Within r2SCAN, Pa$_2$GeS (No. 141) is found to have a bulk modulus of 124 GPa.